Calculated properties

CCHCH(O)CCC on Mo(110) / rev-vdW-DF2 / shortest bond from adsorbate C to surface Mo: 2.03 Å / shortest bond from adsorbate O to surface Mo: 2.13 Å / longest C-C bond length within the adsorbate: 1.53 Å / C-H bond length within the adsorbate: 1.10 Å / C-O bond length within the adsorbate: 1.45 Å